Compound, Space group, Case, Method, Remark, Result
aqueous oxidation of the Si-H bond of SiH(SiH3)2-H (a cluster model of silicon) by H2O2 with F⁻, -, "3 further explicit waters, etchant at 1 mol/L, its parts already together, multistep oxidation", DLPNO-CCSD(T)/CBS//B3LYP-D4 plus ωB97M-V/SMD solvation, this method missed its lab check; the change with temperature is unreliable, "log₁₀(k_TST/s⁻¹) per bond (80 °C, [preassociated etchant] = 1 M) -6.1"
cubic Ni₂TaAl, #225, -, RPBE + Boltzmann transport with electron-phonon scattering, the same calculation in r2SCAN missed its lab check on Hall coefficients for a constant mean free path; the lattice has imaginary phonons at 295 K in one or more functionals, initial slope dρ_H/dB of the ordinary Hall resistivity at 295 K (negative if electron-like) 2.65 ×10⁻¹⁰ m³/C; 295 K carrier Hall mobility (phonon scattering only) 4.3 cm²/(V s)
gas-phase ZrCl⁺ production via e⁻ + ZrCl(OH) → ZrCl⁺ + OH + 2e⁻, -, -, B2GP-PLYP-D3(BJ)//ωB97X-D3(BJ), not checked against measurements; a ground state's spin is unsure, thermochemical threshold Eth(0 K) 12.24 eV
H–Si(111) (one Si–H bond per top-layer atom), -, -, PBEsol ΔSCF on r2SCAN+rVV10 geometries, -, "Si 2p3/2 binding energy (interior line, about 4 Å deep, referenced to the vacuum level, calibrated to one measured line) 104.13 eV"
gaseous Ag(O2CH)⁺, -, "doublet, cation of: (formato)silver", ωB97X-D3(BJ), -, energy of zero-point vibrations 0.578 eV; lowest harmonic frequency 121 cm^-1; highest harmonic frequency 3180 cm^-1
bare (110)-oriented tungsten surface, -, "O atom (bonded to 3 W of the surface; one of 4 alike) of reacted RuO4 (split into Ru (on W) and 4 × O (on W)), coverage 0.88 per nm²", RPBE ΔSCF on r2SCAN+rVV10 geometries, "its lab check passed, but had no case like this; other products may be lower", O 1s core-level binding energy relative to EF (calibrated against one experimental peak) 530.50 eV
rutile TiO₂ supercell (16 formula units) with 1 Si substituting for Ti, -, "stress-free, space group Fmmm, the ideal rutile cell's axes a ≤ b, single domain at 0 K and fixed strain", DFT-LDA, the same calculation in r2SCAN+rVV10 missed its lab check; functionals disagree on whether it's polar; undoped rutile TiO2 comes out much too soft, "relative permittivity εr in the c direction from the D–E chord between ±1 MV/cm 195; induced polarization ΔPc (E ∥ c, 1 MV/cm) 17.16 μC/cm²; stored energy density U under an electric field of 1 MV/cm along c 7.49 J/cm³"
CH₂CH* → CH₂C* + H* on the Si-terminated TaSi₂(101̄2) surface, -, -, harmonic transition-state theory on rev-vdW-DF2, this method missed its lab check on barriers, "log10(k1/s⁻¹), forward step, T = 200 °C 6.0; log10(k1/s⁻¹), forward step, T = 300 °C 7.3; log10(k1/s⁻¹), forward step, T = 400 °C 8.2; log10(k_rev/s⁻¹) at 300 °C, per site at unit coverages 5.4"